[RPBE//r²SCAN+rVV10] bare Ag(111) following nitrogen adsorption, 3.5 × 10¹⁴ cm⁻² N added, reaction N(g) → N(surface), 0.86 nm² cell (remark: r2SCAN+rVV10 missed its lab check; a rebuilt layer, which a real surface needn't reach): mean reaction energy (from zero up to this coverage) = -1.84 eV